DFT results

a 3-atom W cluster on Ru(0001), lowest form found, unreacted with the surface / GGA-PBEsol (remark: the same calculation in r2SCAN+rVV10 missed its lab check) / Eb/n relative to isolated adatoms (positive = attractive) 0.02 eV / detachment energy of one atom to an isolated adatom 0.28 eV / energy per atom relative to the bulk metal 1.47 eV / per-atom atomisation energy of the adsorbed cluster into gas-phase atoms, leaving the clean slab 7.68 eV
the gas-phase dissociative electron attachment e⁻ + TaCl4(OEt) → TaCl3(OEt) + Cl⁻ / B2GP-PLYP-D3(BJ)//ωB97X-D3(BJ) (remark: not checked against measurements) / thermochemical threshold Eth(0 K) 0.50 eV